Simulation summary

compound  space group  system  method  remark  surface energy [J/m²]
Sc-Nb-Fe-Zn compound Sc₃Nb₂Fe₈Zn₂  I4̄  (1 2 1)-oriented surface  r²SCAN  -  2.11
sodium lithium mercury oxide (NaLiHgO₂)  P4/nmm  (0 0 1)-oriented surface  r²SCAN  -  0.42
Ni4AlSi3  Pm  (111) surface, no spin  r²SCAN  -  1.88
MnNi2Ga3  P-3m1  (0001) surface  r²SCAN  perhaps lowered by a distortion  1.12
Rb-Au-In compound Rb₂Au₃In  Pmma  (0 0 1)-oriented surface  r²SCAN  -  0.43
yttrium scandium oxide (YScO₂)  R3̄m  (101̄7)-oriented surface  r²SCAN  -  1.18
SnGe  C2/m  (001) surface  r²SCAN  -  0.88
Th-Co-Pd-In compound Th₄CoPd₁₄In  C2/m  (1 1 2̄)-oriented surface  r²SCAN  -  1.44